Simulation summary

With transition-state theory on ωB97M-V//r2SCAN+rVV10, we obtain for the etch step (*NH)2(*O)SiF + CH3F(g) → (*NH)(*O)SiF2 + *NH(CH3) (CH3F breaking the Si-N back bond; NH in place of two of the site's O neighbours) on OH-terminated α-cristobalite SiO₂(101) (4.9 single silanols/nm²) (surface unit cell of 1.63 nm²) (remark: r2SCAN+rVV10 missed its lab check on barriers; a lower path may exist) a log10(rate/s⁻¹) per free site, from the gas at 1 Torr and 25 °C of -45.2, a log10(rate/s⁻¹) per free site, from the gas at 1 Torr and 250 °C of -25.2, a log10(rate/s⁻¹) per free site, from the gas at 1 Torr and 600 °C of -14.3, a common logarithm of the elementary-step rate constant in s⁻¹ at 25 °C, referenced to the adsorbed state of -42.6, a common logarithm of the elementary-step rate constant in s⁻¹ at 250 °C, referenced to the adsorbed state of -19.6 and a common logarithm of the elementary-step rate constant in s⁻¹ at 600 °C, referenced to the adsorbed state of -7.3.

With HSE06-D3(BJ)//r2SCAN+rVV10, we obtain for the reaction O-H* + Ru(EtCp)2 → O-Ru(EtCp)* + EtCpH (Ru(EtCp)2 = bis(ethylcyclopentadienyl)ruthenium) at a full inhibitor layer of acetylacetone (enol) (bound by Hacac + OH* → C5H7O2* + H2O; 3.3 per nm²), less one molecule per cell, on a-HfO₂ with an OH site density of 6.7 sites/nm² (1.19 nm² surface unit cell) (remark: not checked against measurements; a higher saddle may lie on the way; crowded by its periodic images; from a constrained structure, not a true saddle; one patch of a glass that a learned potential made) an activation energy Ea referenced to the adsorbed state of 3.38 eV.

With LAK on r2SCAN geometries, we obtain for an O atom (bonded to 3 In and 1 Zn; 4.00 Å from the defect) at interstitial H (charge -1; as a hydroxyl; nearest metals In at 2.6 Å, In at 2.6 Å, Ga at 2.7 Å, Ga at 2.8 Å and In at 2.8 Å) in a-InGaZnO₄ (low density, 5.24 g/cc) (remark: such values missed their lab check; a learned potential made the glass; metals trap two of the electrons, and in HSE06 such forms are almost never as stable as charge +1) a C_Q(¹⁷O) of -2.38 MHz.

With r2SCAN+rVV10, we obtain for the band of the bend of H bonded to two Si (one mode per cell) at the reacting site after the step SiH2Cl* → SiH* + HCl(g) (at two bonded surface atoms (Ge-SiH2Cl and Ge-H)) on (110)-oriented silicon with hydrogen surface termination outside the reaction site (1.3 nm² supercell) (remark: not checked against measurements; this method's intensities are noisy on Si and Ge, and weak ones by twofold or more; the product may have lower forms) an IR intensity per cell from the dynamic dipole normal to the surface of 3.2 km/mol.

With harmonic transition-state theory on rev-vdW-DF2, we obtain for the reaction CH3OH* → CH3* + OH* on Ru(0001) precovered with 1.3 (EtCp) per nm² (1.59 nm² cell) (remark: this method missed its lab check on clean surfaces' barriers; only an estimate, as no saddle converged) a log10(kf/s⁻¹) at 200 °C of 0.1, a log10(kf/s⁻¹) at 300 °C of 2.4, a log10(kf/s⁻¹) at 400 °C of 3.9, a log10(k_rev/s⁻¹) at 300 °C, per site at unit coverages of -5.5 and a log10 of the reactive sticking probability at 300 °C, assuming no blocking by the layer of -8.3.